Calculated properties

Within r²SCAN, LaMgAu2Ga2 (P-3m1, no. 164) is found to have an interband part of Im ε(ω) at a photon energy of 3 eV of 12 and an interband part of Im ε(ω) at a photon energy of 5 eV of 8.0. TiRuP (P-62m, no. 189) was studied in r²SCAN, where its interband part of Im ε(ω) at a photon energy of 0.5 eV equals 58, its interband part of Im ε(ω) at a photon energy of 0.75 eV equals 37, its interband part of Im ε(ω) at a photon energy of 1 eV equals 26, its interband part of Im ε(ω) at a photon energy of 1.25 eV equals 26, its interband part of Im ε(ω) at a photon energy of 1.5 eV equals 25 and its interband part of Im ε(ω) at a photon energy of 2 eV equals 26.